Calculated properties

fluorinated (111)-oriented slab of bixbyite Y2O3 with 3.1 × 10¹⁴ fluorine atoms per cm², reaction Y(HCOO)* + 2 F* → Y vacancy + YF2(HCOO)(g) at a top Y atom (originally bonded to 3 O and 3 F), 1.94 nm² supercell
functional: rev-vdW-DF2//r2SCAN+rVV10
remark: not checked against measurements; a state may be metastable
desorption energy of the etch product: 7.29 eV